Calculated properties

| formula | system | theory | E(ε) − E(0) [meV per atom] | mean in-plane stress (negative in compression) [GPa] |
|---|---|---|---|---|
| 2H-aluminum phosphide | +1% biaxial strain in the (0001) plane | DFT (r2SCAN) | 2.581 | 2.005 |